First-principles data

r2SCAN run on orthorhombic La4Lu2IrTe2 (lanthanum lutetium iridium telluride) [Amm2] finished: formation energy = -0.84 eV/atom
BEEF-vdW run on monoclinic NaScP2O7 [C2] (remark: doubtful: it includes the strain energy of another functional's geometry) finished: formation energy = -2.66 eV/atom